DFT results

Ag3 Au1 Cl4 in I4/mmm, tetragonal; LDA; density of states within about 0.2 eV of the Fermi level: 0.094 states/eV per atom
tungsten silicide (WSi$_{2}$) in P6/mmm, hexagonal; r2SCAN; density of states within about 0.2 eV of the Fermi level: 0.407 states/eV per atom; mean Fermi velocity: 8.626 10⁵ m/s